Simulation summary

At the TPSS level, ScTiN2 (scandium titanium nitride) in Pmmn shows a D(E) averaged from about 0.4 eV below to about 0.4 eV above E_F of 0.299 states/eV per atom.
According to PBE0@PBE, a 2D form of ordered AlTe0.5Se0.5 (remark: doubtful) has an EA of 3.07 eV.
At the MACE-MPA-0 (machine-learned potential) level, the (100) surface of WRuN (tungsten ruthenium nitride) in P4/nmm (5.7 Å film) (remark: doubtful: the cells may differ in a second way, such as a distortion that only some of them made, so their differences needn't come from the stated change) shows a surface energy of 2.27 J m⁻².
At the DFT (LDA) level, the (100) surface of Si5CGe4 in Imm2 (7.5 Å film) (remark: doubtful: it includes the strain energy of another functional's geometry) shows a surface energy of 1.22 J m⁻².
According to PBE+D3(BJ), Mg3CdH6F2 in Amm2 has a computed band gap E_g of 2.76 eV.
At the DFT-PBE level, W in Im-3m shows a D(E) averaged from about 0.4 eV below to about 0.4 eV above E_F of 0.471 states/eV per atom.
According to rigid-ion Morse (force field), ZrSnGeSiO8 in P-1 (remark: doubtful: the cell and its end members may not have kept one structure) has a SnGe2SiO8–Zr2SnSiO8 mixing energy (P-1 endmembers as reference) of 1.125 meV/atom.
At the DFT-PBE level, the (010) surface of Al2GaP2As in Imm2 (5.9 Å film) shows a valence band maximum below the vacuum level of 5.39 eV.
According to WC, the (0001) surface of MnCo2 intermetallic in P-3m1 (17.6 Å film) (remark: doubtful) has a D(E) averaged from about 0.2 eV below to about 0.2 eV above E_F of 1.570 states/eV per atom.
At the DFT-r2SCAN level, defect chalcopyrite CdAl2Se4 shows an E_form of -0.98 eV/atom.
According to MS2, the (100) surface of Hf3Ge2 (hafnium germanide) in P4/mbm (7.1 Å film) (remark: doubtful: it includes the strain energy of another functional's geometry) has a surface energy of 2.43 J m⁻².
At the DFT-PBEsol level, the (11-20) surface of MgHg2S2Se in P3m1 (6.3 Å film) shows an avg. NN distance r_NN of 2.476 Å, a geometric slab thickness excluding atomic radii of 4.814 Å and a minimum distance between any two atoms of 2.384 Å.
At the DFT-r2SCAN level, InB3N2P2 in Cm shows a D(E) averaged from about 0.4 eV below to about 0.4 eV above E_F of 0.155 states/eV per atom.
At the DFT (LDA) level, rhombohedral BN shows an E_form of -1.55 eV/atom. In experiments on it, the formation enthalpy is -247.6 kJ/mol (r-BN (rhombohedral), 298 K, derived from measured w-BN to r-BN transformation enthalpy, transformation enthalpy calorimetry).
According to DFT-PBE, MnNiAl2 in P4/mmm has a volume per atom of 12.6 Å^3/atom.
At the DFT-PBE level, Ge4BiSb3Te10 in Pm shows an average distance from Sb to its 6 nearest neighbors of 3.109 Å and an average distance from Bi to its 6 nearest neighbors of 3.180 Å.